First-principles data

Mg2GeSe4 (space group Fd-3m), +1.5% (001) biaxial strain by r²SCAN -> strain energy E_s 2.601 meV per atom, mean in-plane normal stress in the tension-positive convention 1.216 GPa
CoNi3SiGe (space group P3m1), at 6 GPa by PBEsol -> mean density of states in a window of roughly ±0.2 eV centred on E_F 0.556 states/eV per atom